Computed values

formula  symmetry  case  theory  remark  result
LaBiFe2O6  R32, rhombohedral  under biaxial strain of -1.6% in the (0001) plane  PBEsol  doubtful  strain energy per atom 5.401 meV per atom
FeCoPtNi  Pmmm, orthorhombic  +4.5% [010]/[100] shear strain  EAM (force field)  -  strain energy per atom 6.886 meV per atom; shear component of the stress tensor 4.213 GPa
SnMgO2  Imma, orthorhombic  under biaxial strain of +3% in the (001) plane  vdW-DF-C09  -  strain energy per atom 17.27 meV per atom; average in-plane stress (tensile positive) 5.597 GPa
TiNbVN3  Imm2, orthorhombic  (100) plane strained biaxially by +4.5%, remaining dimensions unchanged  MACE-MPA-0 (machine-learned potential)  -  strain energy per atom 61.38 meV per atom; average in-plane stress (tensile positive) 20.03 GPa
Cr2VAs2I2  C2/m, monoclinic  under biaxial strain of +2% in the (001) plane  SevenNet-0 (machine-learned potential)  -  strain energy per atom 4.373 meV per atom; average in-plane stress (tensile positive) 1.484 GPa
Al4PAs3  R3m, rhombohedral  under biaxial strain of -3% in the (0001) plane  LDA  -  strain energy per atom 21.82 meV per atom; average in-plane stress (tensile positive) -5.634 GPa
α-quartz SiO2  P3221  -2% biaxial strain in the (0001) plane  revPBE  -  strain energy per atom 2.434 meV per atom; average in-plane stress (tensile positive) -1.540 GPa
IrCu3Al8  C222, orthorhombic  under biaxial strain of +1.5% in the (010) plane  PET-OMAD-S (machine-learned potential)  -  strain energy per atom 3.013 meV per atom; average in-plane stress (tensile positive) 2.091 GPa
monoclinic gallium(III) oxide  -  under biaxial strain of +3% in the (001) plane  MACE-MPA-0+D3(BJ) (machine-learned potential)  -  strain energy per atom 18.85 meV per atom; average in-plane stress (tensile positive) 9.079 GPa
cubic sodium selenoantimonate  -  under biaxial strain of +1.2% in the (001) plane  PBE+D3(BJ)  -  strain energy per atom 0.847 meV per atom; average in-plane stress (tensile positive) 0.489 GPa
Mo2S3Se  P3m1, trigonal  uniaxially strained by -1% along [1-100]  GFN1-xTB (tight binding)  doubtful: it relaxed to a cell whose proportions differ from the given one's by over 8%  strain energy per atom 0.775 meV per atom; stress along the uniaxial loading direction (positive for tension) -1.358 GPa
Ti3VSi4  Pmmm, orthorhombic  uniaxially strained by +1.2% along [100]  PBEsol  doubtful  strain energy per atom 0.994 meV per atom
beta-tantalum metal  P42/mnm, tetragonal  (001) plane strained biaxially by +1%, remaining dimensions unchanged  EAM (force field)  -  strain energy per atom 4.894 meV per atom; average in-plane stress (tensile positive) 4.189 GPa
Pd2GeSi  Pmc21, orthorhombic  under biaxial strain of -1.5% in the (001) plane  PET-OMAD-S (machine-learned potential)  -  strain energy per atom 3.888 meV per atom; average in-plane stress (tensile positive) -2.813 GPa
ZrW5N6  P-31m, trigonal  uniaxially strained by +0.5% along [1-100]  PET-OMAD-S (machine-learned potential)  -  strain energy per atom 0.321 meV per atom; stress along the uniaxial loading direction (positive for tension) 1.979 GPa
Nb2O5  Cmmm  +0.8% uniaxial strain along [100]  PBEsol  -  strain energy per atom 0.585 meV per atom; stress along the uniaxial loading direction (positive for tension) 1.889 GPa